Calculated properties

Pb6SeS5 [C2/m], -0.75% biaxial strain in the (010) plane / PET-OMat-S (machine-learned potential) / strain energy per atom: 0.846 meV/atom / avg. in-plane stress (+ = tension): -0.668 GPa
ordered Ga0.75Al0.25As [Cm], +0.5% (001) biaxial strain / HSE06@PBE / computed VBM–CBM gap: 1.43 eV; vs experiment: Ga0.75Al0.25As (alloy, F-43m): band gap = 1.81 eV (film, 300 K, direct, reflectivity)
MoSi3C4 [P3m1] / DFT (LDA) / DOS within ~0.2 eV of E_F: 0.258 states/eV per atom
HfReS2Se2 [P3m1], +1.5% (0001) biaxial strain / rev-vdW-DF2 / mean atomic volume: 21.6 Å³/atom
AuSe2NbO7 [Cmcm] / r2SCAN+D3(BJ) / mean atomic volume: 13.9 Å³/atom
LiICl2 [R-3m] / SCAN / hole conductivity effective mass (directional harmonic mean): 1.505 m_0
GaAl2P2As [Cm], +3% biaxial strain in the (001) plane / DFT (r2SCAN) / computed VBM–CBM gap: 1.50 eV
W3S5Se, isolated sheet, +2.25% uniaxial strain along the shortest lattice vector / HSE06@PBE (remark: doubtful) / ionization potential: 5.65 eV
AgMo3 [P4/mmm] / PET-MAD-S 1.6 (machine-learned potential) (remark: doubtful: it relaxed to a cell whose proportions differ from the given one's by over 8%) / minimum optical phonon frequency ω_min at the Γ point (imaginary modes negative): 128.3 cm-1
tetragonal BiOCl [P4/nmm], at 2 GPa / PBE+D3(BJ) (remark: without LO-TO splitting) / highest phonon wavenumber at q = 0 (without LO–TO splitting): 471 cm-1
Hf3SnSe8 [C2/m] / PET-MAD-S 1.6 (machine-learned potential) / mean atomic volume: 25.4 Å³/atom
Mg2SnGeN4 [Pc] / DFT-PBE / conduction-band effective mass: 0.19 m_0